First-principles data

formula, system, functional, remark, result
"aqueous cleavage of the Si-O bond of Si(CH3)-O at a corner of the cage Si4O6, whose other corners bear H (a cluster model of a low-k organosilicate) by HF with H3O⁺", "3 further explicit waters, etchant at 1 mol/L, its parts already together, associative path", ωB97M-V/SMD//B3LYP-D4, "this method missed its lab check; in ωB97M-V/SMD it lies below a neighboring minimum, so is no barrier from that side", G(TS1) − ΣG(isolated reactants) at 25 °C (Si–F bond formation and 2 H transfers) 66.8 kJ mol⁻¹
aqueous Ge–Ge hydrolysis of the germanium model cluster Ge(GeH3)(OH)2–GeH3, "3 further explicit waters, in pure water, associative path", ωB97M-V/C-PCM//B3LYP-D4, "this method missed its lab check; in ωB97M-V/SMD it lies below a neighboring minimum, so is no barrier from that side", "Gibbs energy of activation for TS1 measured from the separated reactants (Ge-O formation and H transfer, 25 °C) 98.9 kJ mol⁻¹; G(TS3, 2 H transfers) − ΣG(isolated reactants) at 25 °C 134.3 kJ mol⁻¹"
aqueous cleavage of the Si-O bond of Si(OSi(OH)3)2(OH)-OSi(OH)3 (a cluster model of SiO2) by water, "3 further explicit waters, in pure water, associative path", ωB97M-V/C-PCM//B3LYP-D4, "this method missed its lab check; in ωB97M-V/SMD it lies below a neighboring minimum, so is no barrier from that side", "Gibbs energy of activation for TS1 measured from the separated reactants (Si-O formation and H transfer, 25 °C) 74.2 kJ mol⁻¹"
aqueous-phase Si–Br bond breaking induced by the HF2⁻ ion in SiH2(SiH3)–Br (model cluster for halogen-etched silicon), "3 further explicit waters, etchant at 1 mol/L, associative path", DLPNO-CCSD(T)/CBS//B3LYP-D4 plus ωB97M-V/SMD solvation, "this method missed its lab check; no saddle was found, so a constrained structure stands in for it; in ωB97M-V/SMD it lies below a neighboring minimum, so is no barrier from that side", activation free energy from the separated reactants to the first transition state (Si–F bond formation) at 25 °C 27.0 kJ mol⁻¹
aqueous Si-O scission with OH⁻ as the etching species (SiF3-OSiH3 cluster for SiO2), "3 further explicit waters, etchant at 1 mol/L, associative path", ωB97M-V/SMD//B3LYP-D4, "this method missed its lab check; no saddle was found, so a constrained structure stands in for it; in ωB97M-V/SMD it lies below a neighboring minimum, so is no barrier from that side", "Gibbs energy of activation for TS1 measured from the separated reactants (Si-O formation and H transfer, 25 °C) 32.6 kJ mol⁻¹"
the aqueous oxidation of the Ge-Si bond of Ge(SiH3)2F-SiH3 (a cluster model of SiGe) by HO2⁻, "3 further explicit waters, etchant at 1 mol/L, multistep oxidation", r2SCAN-D4/SMD//B3LYP-D4, "this method missed its lab check; no saddle was found, so a constrained structure stands in for it", activation free energy from the separated reactants to the first transition state (Si–O bond formation) at 25 °C 19.8 kJ mol⁻¹
aqueous-phase reaction of H2O with the hydrogen-terminated Si10 cage that cleaves the SiH2-Si bond at an edge site representing the (100) surface, "3 further explicit waters, in pure water, direct path with no adduct", ωB97M-V/SMD//B3LYP-D4, "this method missed its lab check; no saddle was found, so a constrained structure stands in for it", "Gibbs energy of the first transition state relative to the separated reactants (Si-O forms, Si-Si breaks and 2 H transfers, 25 °C) 121.6 kJ/mol"
aqueous-phase oxidation of SiH2F-H at the Si-H bond by the HO2⁻ anion, "3 further explicit waters, etchant at 1 mol/L, multistep oxidation", ωB97M-V/SMD//B3LYP-D4, "this method missed its lab check; in ωB97M-V/SMD it lies below a neighboring minimum, so is no barrier from that side", activation free energy from the separated reactants to the first transition state (Si–O bond formation) at 25 °C 19.9 kJ mol⁻¹
F⁻ attack on a SiF3-GeH3 cluster representing SiGe with Si–Ge bond rupture in aqueous medium, "3 further explicit waters, etchant at 1 mol/L, associative path", PBE0-D3(BJ)/SMD//B3LYP-D4, "this method missed its lab check; no saddle was found, so a constrained structure stands in for it; in ωB97M-V/SMD it lies below a neighboring minimum, so is no barrier from that side", activation free energy from the separated reactants to the first transition state (Si–F bond formation) at 25 °C 33.4 kJ mol⁻¹
Si–N bond scission by aqueous HF/H3PO4 in the SiN_x model cluster Si(NH2)3-NHSiH3, "3 further explicit waters, etchant at 1 mol/L, its parts already together, associative path", ωB97M-V/C-PCM//B3LYP-D4, this method missed its lab check; the vibrations don't confirm a saddle, activation free energy from the separated reactants to the first transition state (Si–F bond formation) at 25 °C 26.4 kJ mol⁻¹
aqueous cleavage of the Si-O bond of SiH3-OSiH3 (a cluster model of hydrogen silsesquioxane) by acid hydrolysis with H3O⁺, "3 further explicit waters, etchant at 1 mol/L, associative path", DLPNO-CCSD(T)/CBS//B3LYP-D4 plus ωB97M-V/SMD solvation, "this method missed its lab check; no saddle was found, so a constrained structure stands in for it; in ωB97M-V/SMD it lies below a neighboring minimum, so is no barrier from that side; probably too high, as the hydronium must stay beside the bond", activation free energy from the separated reactants to the first transition state (Si–O bond formation) at 25 °C 70.5 kJ mol⁻¹
Si-Si bond cleavage in Si(SiH3)(OH)F-SiH3 (a cluster model of silicon) by F⁻ in aqueous solution, "3 further explicit waters, etchant at 1 mol/L, associative path", ωB97M-V/SMD//B3LYP-D4, "this method missed its lab check; in ωB97M-V/SMD it lies below a neighboring minimum, so is no barrier from that side", activation free energy from the separated reactants to the first transition state (Si–F bond formation) at 25 °C 7.1 kJ mol⁻¹
the aqueous cleavage of the Si-O bond of Si(OH)2F-OSiH3 (a cluster model of SiO2) by acid hydrolysis with H3O⁺, "3 further explicit waters, etchant at 1 mol/L, associative path", ωB97M-V/SMD//B3LYP-D4, "this method missed its lab check; in ωB97M-V/SMD it lies below a neighboring minimum, so is no barrier from that side; probably too high, as the hydronium must stay beside the bond", activation free energy from the separated reactants to the first transition state (Si–O bond formation) at 25 °C 58.6 kJ mol⁻¹
neutral hydrolysis of the Si–O bond in the Ti silicate model cluster Si(OH)3-OTi(OH)3 in water, "3 further explicit waters, in pure water, associative path", r2SCAN-D4/SMD//B3LYP-D4, "this method missed its lab check; in ωB97M-V/SMD it lies below a neighboring minimum, so is no barrier from that side; includes the metal's uptake of water; the metal may hold too few waters; forms with a further bridge, which can be much lower, were left out", "Gibbs energy of activation for TS1 measured from the separated reactants (Si-O formation and H transfer, 25 °C) 46.9 kJ mol⁻¹; G(TS2) − G(separated reactants) for the Si–O bond-breaking step at 25 °C 60.6 kJ mol⁻¹"
the aqueous cleavage of the Ge-O bond of GeF3-OGe(OH)3 (a cluster model of GeO2) by HF2⁻, "3 further explicit waters, etchant at 1 mol/L, associative path", PBE0-D3(BJ)/SMD//B3LYP-D4, "this method missed its lab check; no saddle was found, so a constrained structure stands in for it; in ωB97M-V/SMD it lies below a neighboring minimum, so is no barrier from that side", "Gibbs energy of activation for TS1 measured from the separated reactants (Ge-F formation and H transfer, 25 °C) 9.4 kJ mol⁻¹"
Ge–H bond rupture in aqueous medium with F⁻ as the etching species (SiGe represented by the cluster Ge(SiH3)2(OH)–H), "3 further explicit waters, etchant at 1 mol/L, associative path", r2SCAN-D4/SMD//B3LYP-D4, "this method missed its lab check; no saddle was found, so a constrained structure stands in for it", activation free energy from the separated reactants to the first transition state (Ge–F bond formation) at 25 °C 61.7 kJ mol⁻¹
aqueous-phase reaction of H2O with SiH2(OH)-SiF3 (Si cluster model) that breaks the Si-Si bond, "3 further explicit waters, in pure water, associative path", PBE0-D3(BJ)/SMD//B3LYP-D4, "this method missed its lab check; in ωB97M-V/SMD it lies below a neighboring minimum, so is no barrier from that side; the vibrations don't confirm a saddle", activation free energy from the separated reactants to the first transition state (Si–O bond formation) at 25 °C 26.0 kJ mol⁻¹
aqueous oxidation of the Si-Si bond of SiH2(OH)-SiH2CH3 (a cluster model of carbon-doped silicon) by peracetic acid, "3 further explicit waters, etchant at 1 mol/L, multistep oxidation", ωB97M-V/SMD//B3LYP-D4, "this method missed its lab check; in ωB97M-V/SMD it lies below a neighboring minimum, so is no barrier from that side", G(TS1) − ΣG(isolated reactants) at 25 °C (Si–O bond formation and 2 H transfers) 71.1 kJ mol⁻¹; ΔG‡ of TS2 (2 H transfers) measured from the separated reactants at 25 °C 71.0 kJ mol⁻¹
reaction in which Br2 in water oxidizes the indium–phosphorus bond of the InP model cluster InCl2(H2O)-PH2, "3 further explicit waters, etchant at 1 mol/L, multistep oxidation", r2SCAN-D4/SMD//B3LYP-D4, "this method missed its lab check; no saddle was found, so a constrained structure stands in for it; includes the metal's uptake of water; the metal may hold too few waters", "Gibbs energy of the first transition state relative to the separated reactants (P-Br forms and Br-Br breaks, 25 °C) 27.8 kJ/mol"
water attack on cluster-modeled SiGe (SiH(OH)2-GeH3) with Si-Ge bond rupture in aqueous solution, "3 further explicit waters, in pure water, associative path", PBE0-D3(BJ)/SMD//B3LYP-D4, "this method missed its lab check; in ωB97M-V/SMD it lies below a neighboring minimum, so is no barrier from that side", activation free energy from the separated reactants to the first transition state (Si–O bond formation) at 25 °C 54.3 kJ mol⁻¹; free energy of the third activated complex (H transfer) relative to the sum of the individual reactant free energies at 25 °C 58.6 kJ mol⁻¹; free energy of the H-transfer transition state TS4 relative to the isolated reactants at 25 °C 39.9 kJ mol⁻¹
the aqueous cleavage of the Si-O bond of Si(OSiH3)2(OCH3)-OSiH3 (a cluster model of SiO2) by F⁻, "3 further explicit waters, etchant at 1 mol/L, associative path", LC-ωPBE-D3(BJ)/SMD//B3LYP-D4, "this method missed its lab check; in ωB97M-V/SMD it lies below a neighboring minimum, so is no barrier from that side", activation free energy from the separated reactants to the first transition state (Si–F bond formation) at 25 °C 49.0 kJ mol⁻¹
H3PO4-promoted aqueous Ge-Ge hydrolysis in germanium modeled as the Ge(GeH3)(OH)2-GeH3 cluster, "3 further explicit waters, etchant at 1 mol/L, direct path with no adduct", ωB97M-V/C-PCM//B3LYP-D4, "this method missed its lab check; in ωB97M-V/SMD it lies below a neighboring minimum, so is no barrier from that side", "G_rel of TS1 (Ge-O formation, Ge-Ge scission, H transfer, T = 25 °C, isolated reactants as zero) 138.8 kJ mol⁻¹"
aqueous Ge-O scission with HF2⁻ as the etching species (GeH2(SiH3)-OH cluster for SiGe), "3 further explicit waters, etchant at 1 mol/L, associative path", LC-ωPBE-D3(BJ)/SMD//B3LYP-D4, "this method missed its lab check; no saddle was found, so a constrained structure stands in for it", activation free energy from the separated reactants to the first transition state (Ge–F bond formation) at 25 °C 44.6 kJ mol⁻¹; ΔG‡ for Ge-O bond cleavage via TS3 measured from the separated reactants at 25 °C 30.4 kJ mol⁻¹
aqueous etch step in which acetic acid breaks the Si-O bond of the SiO2 model cluster Si(OH)2F-OSiH3, "3 further explicit waters, etchant at 1 mol/L, associative path", r2SCAN-D4/SMD//B3LYP-D4, "this method missed its lab check; in ωB97M-V/SMD it lies below a neighboring minimum, so is no barrier from that side", "G(TS1) − ΣG(isolated reactants) at 25 °C (Si–O bond formation and 2 H transfers) 31.3 kJ mol⁻¹; relative Gibbs energy of TS2 (hydrogen transfer, 25 °C, separated reactants as zero) 57.8 kJ mol⁻¹"
the aqueous cleavage of the Ge-H bond of GeH(SiH3)F-H (a cluster model of SiGe) by HF, "3 further explicit waters, etchant at 1 mol/L, associative path", DLPNO-CCSD(T)/CBS//B3LYP-D4 plus ωB97M-V/SMD solvation, "this method missed its lab check; in ωB97M-V/SMD it lies below a neighboring minimum, so is no barrier from that side", G(TS1) − ΣG(isolated reactants) at 25 °C (Ge–F bond formation and 2 H transfers) 54.2 kJ mol⁻¹
the aqueous cleavage of the B-O bond of [B(OH)F2-OSiH3]⁻ (a cluster model of borosilicate glass) by F⁻, "3 further explicit waters, etchant at 1 mol/L, dissociative path", r2SCAN-D4/SMD//B3LYP-D4, "this method missed its lab check; no saddle was found, so a constrained structure stands in for it; in ωB97M-V/SMD it lies below a neighboring minimum, so is no barrier from that side; continuum solvation is poor at so high a charge", "Gibbs energy of the first transition state relative to the separated reactants (B-O breaks, 25 °C) 107.8 kJ/mol; ΔG(separated reactants → transition state 2) for forming the B–F bond at 25 °C 107.0 kJ mol⁻¹"
oxidation of the Si-Si bond in the silicon cluster model Si(OH)3-SiH3 by H2O2 in aqueous solution, "3 further explicit waters, etchant at 1 mol/L, multistep oxidation", PBE0-D3(BJ)/SMD//B3LYP-D4, "this method missed its lab check; in ωB97M-V/SMD it lies below a neighboring minimum, so is no barrier from that side", "Gibbs energy of activation for TS1 measured from the separated reactants (Si-O formation and H transfer, 25 °C) 68.9 kJ mol⁻¹; relative Gibbs energy of TS2 (hydrogen transfer, 25 °C, separated reactants as zero) 60.1 kJ mol⁻¹"
the aqueous cleavage of the Si-N bond of Si(NHSiH3)2F-NHSiH3 (a cluster model of silicon nitride) by NH2O⁻, "3 further explicit waters, etchant at 1 mol/L, associative path", PBE0-D3(BJ)/SMD//B3LYP-D4, this method missed its lab check; the vibrations don't confirm a saddle, activation free energy from the separated reactants to the first transition state (Si–O bond formation) at 25 °C 30.7 kJ mol⁻¹
aqueous oxidation of the Si-C bond of SiF3-CH3 (a cluster model of a low-k organosilicate) by HO2⁻, "3 further explicit waters, etchant at 1 mol/L, multistep oxidation", r2SCAN-D4/SMD//B3LYP-D4, "this method missed its lab check; no saddle was found, so a constrained structure stands in for it; in ωB97M-V/SMD it lies below a neighboring minimum, so is no barrier from that side; a structure keeps a stray imaginary mode", activation free energy from the separated reactants to the first transition state (Si–O bond formation) at 25 °C 19.1 kJ mol⁻¹
aqueous-phase reaction of H2O with SiH(SiH3)F-SiH3 (Si cluster model) that breaks the Si-Si bond, "3 further explicit waters, in pure water, associative path", ωB97M-V/SMD//B3LYP-D4, "this method missed its lab check; in ωB97M-V/SMD it lies below a neighboring minimum, so is no barrier from that side", G(TS1) − ΣG(isolated reactants) at 25 °C (Si–O bond formation and 2 H transfers) 63.3 kJ mol⁻¹
Si-O bond breaking by F⁻(aq) in a cluster model of hydrogen silsesquioxane (SiH3-OSiH3), "3 further explicit waters, etchant at 1 mol/L, associative path", DLPNO-CCSD(T)/CBS//B3LYP-D4 plus ωB97M-V/SMD solvation, "this method missed its lab check; no saddle was found, so a constrained structure stands in for it", activation free energy from the separated reactants to the first transition state (Si–F bond formation) at 25 °C 58.8 kJ mol⁻¹; G(TS2) − G(separated reactants) for the Si–O bond-breaking step at 25 °C 69.0 kJ mol⁻¹
Si-N bond breaking in silicon nitride (modeled by the cluster SiF3-N(SiH3)2) by an aqueous F⁻/NH4⁺ etchant, "3 further explicit waters, etchant at 1 mol/L, its parts already together, associative path", ωB97M-V/C-PCM//B3LYP-D4, "this method missed its lab check; no saddle was found, so a constrained structure stands in for it; in ωB97M-V/SMD it lies below a neighboring minimum, so is no barrier from that side", activation free energy from the separated reactants to the first transition state (Si–F bond formation) at 25 °C 33.6 kJ mol⁻¹